Calculated properties

the Na-Hg-Sn compound Na$_{2}$HgSn in Cmcm, orthorhombic (temperature: 300) was studied in a constant relaxation time in r2SCAN with spin-orbit coupling, where its S (undoped, T = 300 K) equals 11 μV/K.

Within r²SCAN, KCN (potassium cyanide) in P6$_{3}$mc, hexagonal is found to have an atomic volume of 31 Å^3/atom.

The (10-3) surface of V8MoGe in P2/m was studied in r²SCAN, where its work function Φ equals 4.6 eV.

Within r2SCAN+U, lithium cobalt fluoride (LiCo$_{2}$F$_{6}$) in C2, monoclinic is found to have a theoretical density of 3.96 g/cm³.